First-principles data

According to HSE, Pd2HfS6 (P3m1) has a theoretical bandgap energy of 0.58 eV.